harmonic transition-state theory on r2SCAN+rVV10//rev-vdW-DF2 run on decomposition of surface-bound HCOOH to surface-bound HCOO and H on Ir(111) with 7.8 coadsorbed Cl atoms per nm², 1.03 nm² surface supercell (remark: the same calculation in rev-vdW-DF2 missed its lab check on clean surfaces' barriers; the search may have missed a lower arrangement of the layer) finished: log10 of the forward rate constant in s⁻¹ (200 °C) = 2.3, log10 of the forward rate constant in s⁻¹ (300 °C) = 3.8, log10 of the forward rate constant in s⁻¹ (400 °C) = 4.8, log10 of the backward rate constant in s⁻¹ (300 °C, per site at unit coverages) = 6.0, log10 of the reaction probability per collision from the gas (300 °C, if the layer doesn't block it) = -9.0
harmonic transition-state theory on optB88-vdW//rev-vdW-DF2 run on reaction tmm* → CH2C(CH)CH2* + H* on Al-terminated NiAl(100), tmm: trimethylenemethane (remark: the same calculation in rev-vdW-DF2 missed its lab check on barriers) finished: log10 of the forward rate constant in s⁻¹ (200 °C) = -1.5, log10 of the forward rate constant in s⁻¹ (300 °C) = 1.1, log10 of the forward rate constant in s⁻¹ (400 °C) = 2.9, log10 of the backward rate constant in s⁻¹ (300 °C, per site at unit coverages) = -1.9
harmonic transition-state theory on r2SCAN+rVV10//rev-vdW-DF2 run on reaction Ru(dmbd)(CO)3* + O* → Ru(CH3C(CH)C(CH2)CH3)(CO)3* + OH* on Ru(10-15), dmbd: 2,3-dimethylbutadiene (remark: the same calculation in rev-vdW-DF2 missed its lab check on barriers; the barrier may be far too high, as the path may not begin at the reactant's lowest pose) finished: log10 of the forward rate constant in s⁻¹ (200 °C, per site at unit coverages) = -4.5, log10 of the forward rate constant in s⁻¹ (300 °C, per site at unit coverages) = -1.4, log10 of the forward rate constant in s⁻¹ (400 °C, per site at unit coverages) = 0.8, log10 of the backward rate constant in s⁻¹ (300 °C, per site at unit coverages) = -5.7
harmonic transition-state theory on r2SCAN+rVV10//rev-vdW-DF2 run on decomposition of surface-bound MoO2Br2 to surface-bound MoO2Br and Br on Mo(110) with 23.2 coadsorbed B atoms per nm², 1.12 nm² surface supercell (remark: the same calculation in rev-vdW-DF2 missed its lab check on clean surfaces' barriers; a ligand has nearly left the adsorbed molecule; the saddle has no imaginary mode on a rigid slab; may be too fast, as any rise to the separated fragments isn't counted) finished: log10 of the forward rate constant in s⁻¹ (200 °C) = 11.5, log10 of the forward rate constant in s⁻¹ (300 °C) = 11.7, log10 of the forward rate constant in s⁻¹ (400 °C) = 11.8